Crystal; System; Theory; Remark; ET,vert(+1→0) − EV(Al₀.₂₅Ga₀.₇₅N) [eV]; Relaxation energy after the vertical transition from charge +1 to 0 [eV]; ET,vert(0→+1) − EV(Al₀.₂₅Ga₀.₇₅N) [eV]; Relaxation energy after the vertical transition from charge 0 to +1 [eV]; Mass-weighted displacement ΔQ between charge states +1 and 0 [amu^½ Å]
oxygen vacancy near the interface of (0001)-oriented Al₀.₂₅Ga₀.₇₅N with Al₂O₃; 4.8 Å into the amorphous Al2O3 from interface 1, the Ga face, (0001), of Al0.25Ga0.75N against Al2O3, at a site bonded to 3 Al; HSE06 hybrid DFT; "one site in one model; this method missed its lab check; includes rebonding"; 4.08; 1.57; 0.65; 1.86; 5.8